zinc-blende AlP in F-43m, substitutional iron impurity at the aluminum site, defect conc. 1E20/cm³, zero charge, 5 unpaired e⁻ / HSE06 (partly with r²SCAN force constants) + T-matrix and Boltzmann transport (remark: the same calculation in r2SCAN missed its lab check; leaves out scattering by the defect's spin or reorientation) / mean phonon-defect scattering rate from the mass change alone (1 THz) 0.042 ns⁻¹ / mean phonon-defect scattering rate from the mass change alone (1.5 THz) 0.26 ns⁻¹ / mean phonon-defect scattering rate from the mass change alone (2 THz) 1.1 ns⁻¹ / mean phonon-defect scattering rate from the mass change alone (3 THz) 18 ns⁻¹ / mean phonon-defect scattering rate from the mass change alone (4 THz) 46 ns⁻¹ / mean phonon-defect scattering rate from the mass change alone (6 THz) 25 ns⁻¹
monoclinic ZrO2 in P21/c, H on O's site, threefold O site, charge -1, no free-carrier scattering, 1e20 defects/cm³ / PBEsol (partly with r²SCAN force constants) + T-matrix and Boltzmann transport (remark: the same calculation in r2SCAN missed its lab check on dopants that give free carriers; the change in the bonds probably reaches beyond the atoms calculated; the host's anharmonic force constants fit less well than usual; rough, as an atom is too loosely held to be harmonic; sensitive to a small gap between the defect's levels) / mean phonon-defect scattering rate from the mass change alone (1.5 THz) 0.016 ns⁻¹ / mean phonon-defect scattering rate from the mass change alone (2 THz) 0.051 ns⁻¹ / mean phonon-defect scattering rate from the mass change alone (3 THz) 0.30 ns⁻¹ / mean phonon-defect scattering rate from the mass change alone (4 THz) 3.6 ns⁻¹ / mean phonon-defect scattering rate from the mass change alone (6 THz) 11 ns⁻¹ / mean phonon-defect scattering rate from the mass change alone (8 THz) 25 ns⁻¹
rhombohedral ZnInGaO4 in R3m, substitutional zirconium impurity at the gallium site, ordered host, 1×10²⁰ defects per cm³ in charge state +1, excluding free-carrier scattering / r²SCAN + T-matrix and Boltzmann transport (remark: this method missed its lab check on dopants that give free carriers; the real, disordered material conducts heat much less well) / mean phonon-defect scattering rate from the mass change alone (1.5 THz) 0.056 ns⁻¹
beta-Si3N4 in P63/m, Sr on Si's site, charge -2, Sr relaxed off the site, like an interstitial beside a vacancy, no free-carrier scattering, 1e20 defects/cm³ / PBEsol (partly with r²SCAN force constants) + T-matrix and Boltzmann transport (remark: the same calculation in r2SCAN missed its lab check on dopants that give free carriers; this method makes the pure crystal's conductivity far too high) / mean phonon-defect scattering rate from the mass change alone (2 THz) 0.86 ns⁻¹ / mean phonon-defect scattering rate from the mass change alone (3 THz) 6.7 ns⁻¹ / mean phonon-defect scattering rate from the mass change alone (4 THz) 23 ns⁻¹ / mean phonon-defect scattering rate from the mass change alone (6 THz) 130 ns⁻¹ / mean phonon-defect scattering rate from the mass change alone (8 THz) 74 ns⁻¹ / mean phonon-defect scattering rate from the mass change alone (12 THz) 54 ns⁻¹